First-principles data

Y₃AgIn₅ (P31m) | r2SCAN meta-GGA | near-Fermi-level density of states (DOS, window half-width ≈ 0.4 eV): 0.422 states/eV per atom